Cu9Zn2Ge [P4/mmm] by PBEsol -> formation energy -0.06 eV/atom
VWMnGe [F-43m] by RPA@PBEsol (remark: not the ground state; doubtful: it includes the strain energy of another functional's geometry) -> formation energy 0.03 eV/atom
PtCo4Ni [P3m1] by LDA -> formation energy 0.06 eV/atom
Pb3Cu2SSe4 [R3m] by PBEsol -> formation energy -0.28 eV/atom
C26H10N4Te4 [P-1, triclinic] by r²SCAN+rVV10 -> formation energy 0.26 eV/atom
Pb2SSe [R-3m] by PET-OMat-S (machine-learned potential) -> formation energy -0.56 eV/atom
SnNi5Mg [P4/mmm, tetragonal] by HSE06 -> formation energy 0.01 eV/atom
Sn3VSe5Te3 [P3m1, trigonal] by r²SCAN+rVV10 -> formation energy -0.37 eV/atom